Simulation summary

Task: estimate the HSE06 on r²SCAN geometries result for a Ga atom (bonded to 4 O; 3.20 Å from the defect) at an O vacancy holding one H (charge +1; as H on metal; the missing O was bonded to 2 Ga and 1 Zn; nearest metals Ga at 1.9 Å, Zn at 2.7 Å, Ga at 3.1 Å, Zn at 3.2 Å and Ga at 3.3 Å) in low-density a-InGaZnO₄ model with ρ = 5.24 g·cm⁻³ (remark: such values missed their lab check; a learned potential made the glass).
Answer: NQCC C_Q for Ga-71 -19.1 MHz